Calculated properties

hydroxylated wurtzite ZnO(10-10) bearing terminal OH, bridging OH and H2O at 3.0, 3.0 and 3.0 per nm² respectively, In atom (in C2H6In; bonded to 2 C, and to 2 O of the surface) of the adsorbed product of the step O-H* + InMe3 → O-InMe2* + CH4, surface coverage 0.75 nm⁻²
functional: HSE06 ΔSCF on r2SCAN+rVV10 geometries
remark: its lab check passed, but had no case like this; its calibration, in a metal, may not carry over; the product may have lower forms
E_B(In 3d5/2) (adsorbate-free surface E_vac = 0, calibrated to one experimental line): 449.49 eV

(101)-oriented alpha-cristobalite SiO2 with 4.9 Q3 Si-OH surface sites per nm², band of the Si-O stretch of OH bonded to Si (mixed with the bend of OH bonded to Si; motion of the slab's own bonds; 10 modes per cell) at the reacting site before the step O-H* + RuCpEt(CO)2 → O-Ru(C5H5)(CO)2* + C2H6, in-plane cell area of 1.6 nm²
functional: rev-vdW-DF2
mean length of the bonds involved in the stretch: 1.645 Å

hydroxylated monoclinic HfO2(-111), with 2.3 terminal OH and 2.3 bridging OH per nm², O atom (in C8H18HfO2; bonded to C and Hf) of the adsorbed product of the step O-H* + O-Hf(OtBu)3* → (O)2Hf(OtBu)2* + tBuOH (earlier: Hf(OtBu)4 binds at O-H and loses OtBu as tBuOH), coverage 0.76 per nm²
functional: HSE06 ΔSCF on r2SCAN+rVV10 geometries
remark: not checked against measurements; the product may have lower forms
core-level O 1s binding-energy shift (relative to O bonded to C and Hf in gaseous Hf(OtBu)4): -0.17 eV

surface reaction Al(N(CH3)2)(C5H4C2H5)(ad) → Al(N(CH3)2)(ad) + C5H4C2H5(ad) on Al/Ru-terminated RuAl (110)
functional: harmonic transition-state theory on RPBE//rev-vdW-DF2
remark: the barrier may be far too high, as the top wasn't joined to the reactant; no saddle, as the path falls straight to the products
base-10 logarithm of the per-site reverse rate constant in s⁻¹ at 300 °C and unit coverages: 3.9

3C-SiC (space group F-43m), Mo on Si's site, neutral, 2 unpaired electrons
functional: r2SCAN + T-matrix
remark: not checked against measurements; leaves out scattering by the defect's spin or reorientation
frequency of the lowest phonon-scattering resonance, sharp or broad, determined from scattering phase shifts: 4.5 THz

c-Si, Cu_i, charge 0, spin 1/2, about Td symmetry, nucleus: Si with 4 Si at 2.35 to 2.36 Å, 4.78 Å from the atom with the most spin, mean of 4 alike
functional: DD-PBE0 on HSE06 geometries
remark: probably depends on the cell's size
spin density integrated over the atom's Voronoi cell: 0.027 electrons

a-In–Ga–Zn–O with cation ratio In:Ga:Zn = 1:3:2, O atom (of a hydroxyl; neighbours Zn at 1.95 Å (which has 5 O), In at 2.10 Å (6 O); H at 0.983 Å; 0.98 Å from the defect) at interstitial H (charge +1; as a hydroxyl; nearest metals Zn at 2.3 Å, In at 2.6 Å, Ga at 2.8 Å, Zn at 2.9 Å and Ga at 2.9 Å), broadening = 1 eV, energy calibrated to expt. ZnO peak
functional: r2SCAN with half a core hole
remark: not checked against measurements; a learned potential made the glass; includes a lasting rearrangement of the glass
O K-edge absorption intensity at the top of peak 1 of 2 (as a cross section): 0.84 Mb
σ_abs at O K-edge peak 2 of 2: 1.51 Mb

monoclinic ZrO2 (space group P21/c, no. 14), Hf_Zr–Si_Zr, charge -1, spin 1/2, about C1 symmetry, nucleus: Zr with 7 O at 2.03 to 2.31 Å, 2.93 Å from the atom with the most spin
functional: r2SCAN on HSE06 geometries
remark: the isotropic part is numerically unsure by about 3 MHz; the isotropic part lacks core polarization; in a test radical the isotropic part was over 25% off the all-electron value
isotropic ⁹¹Zr HFCC: -4.95 MHz

single Mo-for-Ti substitution 4.2 Å deep in the Si-terminated C49-TiSi2(021) slab, axes a < c < b
functional: RPBE on rescaled rev-vdW-DF2 geometries
remark: the same calculation in rev-vdW-DF2 missed its lab check on pure metals; the real surface would probably be partly covered by its own adatoms
E_f(Mo_Ti) with respect to solid Mo and Ti: 0.85 eV
energy change on moving the impurity to this site from an equivalent site 4.5 Å below the surface: -0.09 eV

polar orthorhombic (Pca21) Hf0.5Zr0.5O2 with La on 6.25% of the cation sites and Ta on 6.25% of the cation sites, (001) film at 0% biaxial strain, one quasi-random Hf14Zr14La2Ta2O64 cell, uniform polarization reversal with oxygen crossing the cation planes, through Pbcm
functional: GGA-PBEsol
remark: the same calculation in r2SCAN+rVV10 missed its lab check; real films switch at far lower fields
E_c,int from the path's maximum slope, forward direction: 16.5 MV/cm
backward intrinsic coercive field (maximum-slope estimate from the switching path): 16.0 MV/cm

S at the (20-21)[1-210] symmetric tilt grain boundary in hcp Ru, areal solute density 1.39 atoms/nm²
functional: GGA-PBEsol
remark: the same calculation in r2SCAN missed its lab check
min. E_seg, E(most stable segregation site) − E(most stable site in bulk Ru): -1.59 eV

zinc-blende InP, Rh_In, total magnetic moment 1 μB for q = +1 and 2 μB for q = 0
functional: HISS
remark: the spin is unsure; such values missed their lab check
emission FWHM at 0 K for electron capture in charge state +1: 0.16 eV
full width at half maximum of the emission band at 0 K for hole capture at charge 0: 0.15 eV